DFT results

## monoclinic Ga3Sn [Cm, no. 8]
DFT (r2SCAN) results
V/N: 22.1 Å^3/atom

## orthorhombic Zr4O7Te [Pmm2, no. 25], +2.4% uniaxial strain along [010]
DFT-PBEsol results
V/N: 14.3 Å^3/atom